First-principles data

orthorhombic Ca2In2O5 [Ima2], -1% (001) biaxial strain by r2SCAN -> electron effective mass 0.35 m_e
CaPbTi2O6 [Imm2] by PBE -> electron effective mass 1.10 m_e
orthorhombic Ag5PS4Cl2 [Amm2], +1% uniaxial strain parallel to [001] by PBEsol -> electron effective mass 0.22 m_e
rhombohedral CuNbO3 [R-3c] by SCAN -> electron effective mass 0.58 m_e
hexagonal Sc2GaAlO6 [P-6m2], -1.5% uniaxial strain parallel to [1-100] by PBEsol -> electron effective mass 0.55 m_e
monoclinic SnSiO4 [C2] by optB88-vdW -> electron effective mass 0.62 m_e
rhombohedral SrGeO3 [R32], under an applied pressure of 5 GPa by LDA -> electron effective mass 0.34 m_e
orthorhombic HfZr2TiO8 [Cmm2], -3% (001) biaxial strain by PBEsol (remark: doubtful) -> electron effective mass 1.37 m_e
monoclinic W4Se5Te3 [Cm], sheared by +3.6% between the [100] and [010] axes by PBE+D3(BJ) (remark: doubtful) -> electron effective mass 0.43 m_e
orthorhombic CsPbSnCl5 [Fmmm] by LDA -> electron effective mass 0.51 m_e
orthorhombic Ti2SnO6 [C222] by PBE (remark: doubtful) -> electron effective mass 1.50 m_e
hexagonal WS2 [P6_3/mmc], +2.4% (0001) biaxial strain by PBE -> electron effective mass 0.42 m_e